Computed values

Cs3BrI2 (space group P4/mmm, no. 123), +1% (001) biaxial strain by GGA-PBEsol (remark: without LO-TO splitting) -> highest-frequency Γ mode without LO–TO splitting 86 cm-1
Zn2SSe (space group R3m), at 1 GPa by GGA-PBEsol -> calculated VBM–CBM gap 1.48 eV
TaV3Si3Ge (space group Pm, no. 6) by GGA-PBEsol -> ρ_calc 7.338 g/cc, average distance from each atom to its closest neighbor 2.524 angstrom, lattice parameter along the a axis 4.691 angstrom, lattice parameter b 3.018 angstrom, lattice parameter c 7.842 angstrom, conventional-cell β 90.08 °
WMo3S3Te5 (space group Pm) by rev-vdW-DF2 (remark: doubtful) -> conduction-band effective mass 0.61 mₑ